r2SCAN predicts that P for Si in plane 5 (site 1, with 4 Si as neighbours) at a contact of amorphous Ti0.50Si0.50 on Si, sample 17 has a volume increase due to the dopant of -1.19 Å^3, an energy change remaining after removal of the dopant of -3e-05 eV and an unrecovered volume change after removing the dopant (magnitude) of 0.076 Å^3.
r²SCAN (our DFT code, on a learned potential's structure, coarse mesh) gives a (11-22) Ru GB with O solute in interstitial void 1 a segregation energy per point defect of -0.235 eV and a specific grain-boundary energy of 0.63 J m⁻².
PET-MAD (a learned potential) gives O2 on Be(0001) precovered with 3/4 ML O an O2 dissociation energy barrier ΔE‡ of 0.00 eV and an O2 dissociative chemisorption energy of -10.4 eV.
PET-MAD (a learned potential) gives the Mo Σ5(310) grain boundary co-doped with one C atom in each of voids 1 and 3 and one O atom in place of Mo at the compressed site a segregation energy per point defect of -1.90 eV and a GB excess volume of 1.45 angstrom.
the mean of r²SCAN and BEEF-vdW predicts that O on 2 ML Ni/Co(0001) under +3% strain has an Ead of O at 1/4 ML coverage of -2.59 eV, a differential O adsorption energy from 1/4 to 1/2 ML of -1.72 eV, an adsorption energy E_ads of the O added between 1/2 and 1 ML of -0.309 eV and an energy to exchange the top two layers with adsorbed oxygen of 0.00 eV/atom.
HSE06 + SOC predicts that B_Si at the a-Ti0.50Si0.50/Si contact (sample 10, plane 1, site 1, neighbours: 1 Ti, 4 Si) has a segregation energy E_seg from the bulk of -0.857 eV and a ΔΦBn of 0.201 eV.
HSE06 + SOC gives Ga_Si at the a-Ti0.33(Si,Ge)0.67/Si0.5Ge0.5 contact (sample 3, plane 3, site 1, neighbours: 1 Ge, 3 Si) a segregation energy E_seg from the bulk of 0.00250 eV and a ΔΦBn of 0.709 eV.
PET-MAD (a learned potential, unrelaxed) predicts that Se for Si in the film (site 1, with 2 Ti and 4 Si as neighbours) at a contact of amorphous Ti0.50Si0.50 on Si, wide sample 2 has a segregation energy E_seg from the bulk of -0.646 eV.
PET-MAD (a learned potential) gives the Cu Σ3(112) GB with two O interstitials (sites 1 and 3) a segregation energy per point defect of -0.861 eV, a specific grain-boundary energy of -1.11 J m⁻² and a GB excess volume of 0.950 angstrom.
PET-MAD (a learned potential) gives the Ru (11-23) GB containing a vacancy at its loose site a segregation energy per point defect of -1.82 eV, a specific grain-boundary energy of 1.88 J m⁻² and a GB excess volume of 0.280 angstrom.
r²SCAN (VASP, relaxed) gives S substituting for Ge in plane 1 at the interface of amorphous Ti0.33(Si,Ge)0.67 on Si0.5Ge0.5 (site 3, with 1 Ti, 2 Ge and 1 Si neighbors, sample 2) a segregation energy E_seg from the bulk of -1.49 eV, a ΔΦBn of -0.657 eV and a volume increase due to the dopant of 2.78 Å^3.
PET-MAD (a learned potential) gives O on Re–Ru–Re(0001) under +2% strain an Ead of O at 1/4 ML coverage of -4.79 eV, a differential O adsorption energy from 1/4 to 1/2 ML of -4.73 eV, an adsorption energy E_ads of the O added between 1/2 and 1 ML of -3.95 eV and an out-of-plane O vibration frequency at 1/4 monolayer of 524 cm^-1.
MP2 (Psi4) predicts that gas-phase H2(HO)Si–OH has a Si-O bond energy of 5.841 eV and an energy of reaction with atomic F of -1.183 eV.
BEEF-vdW (Quantum ESPRESSO) gives O2 on Au(111) with no preadsorbed species an O2 dissociation energy barrier ΔE‡ of 1.4 eV, an O2 dissociative chemisorption energy of -0.0279 eV and a surface work function φ prior to O2 adsorption of 5.50 eV.
r²SCAN (VASP, relaxed) predicts that an atom of sulfur moving across linkage 29 (Si²⁺-O-Si⁴⁺, bond angle of 171 degrees) in model A of the interface between Si(001) and SiO2 has an energy after the jump minus energy before of 0.338 eV and an Em of 0.698 eV.
a tunnelling model on r²SCAN (VASP, relaxed) predicts that S_Ge at the a-Ti0.50Ge0.50/Ge contact (sample 2, plane 2, site 4, neighbours: 1 Ti, 4 Ge) has a common logarithm of the specific contact resistance ρc in Ω·cm² of -9.51.